According to HSE06 on r²SCAN+rVV10 geometries, single-layer NbOF2 with the NbOI2-type structure (coherent switching, fixed cell) (remark: not checked against measurements; not at this method's own saddle) has a ferroelectric switching barrier of 12.95 meV per 8-atom cell.
According to DFT-r2SCAN, 2D NbOI2 (monolayer, NbOI2 prototype) (under +1% biaxial strain, homogeneous polarization switching with fixed lattice constants) (remark: not checked against measurements) has a ferroelectric switching barrier of 54.33 meV per 8-atom cell.